Computed values

Q: What does DFT-r2SCAN give for the (111) surface of Cu6FeO8 (Fm-3m)?
A: The surface energy is 0.8 J/m².

Task: estimate the DFT-r2SCAN result for the (11-23) surface of corundum-type Ti2O3 (R-3c).
Answer: surface energy 1.6 J/m²

Task: estimate the DFT-r2SCAN result for the (110) surface of Ca4MgPtSi2 (I4/mcm).
Answer: surface energy 1.0 J/m²

Task: estimate the r2SCAN+rVV10 result for the (11-20) surface of NaFeSe2 (R3) (remark: may be polar).
Answer: surface energy 0.4 J/m²

Q: What does DFT-r2SCAN give for the (001) surface of YTh4CoPd14 (C2/m)?
A: The surface energy is 1.3 J/m².

Task: estimate the r2SCAN+rVV10 result for the (0001) surface of TlAgCd2Te3 (P6_3/mmc).
Answer: surface energy 0.3 J/m²

Q: What does r2SCAN+U give for the (101) surface of CuNi4O5 (C2/m)?
A: The surface energy is 0.9 J/m².

Task: estimate the DFT-r2SCAN result for the (10-14) surface of Ti6VFe5N2 (R-3m).
Answer: surface energy 2.5 J/m²